{"compound": "the gas-phase ion-pair formation e⁻ + Mo(NtBu)Cl → MoCl⁻ + NtBu⁺ (rearranged) + e⁻", "method": "PBE0-D3(BJ)//ωB97X-D3(BJ)", "remark": "not checked against measurements; a ground state's spin is unsure", "Eth (thermochemical, 0 K) [eV]": 9.27}
{"compound": "gas-phase dissociative ionization e⁻ + AlBr3(OMe2) → AlBr3⁺ + Me2O + 2 e⁻", "method": "CCSD(T)//ωB97X-D3(BJ)", "remark": "not checked against measurements", "Eth (thermochemical, 0 K) [eV]": 11.93}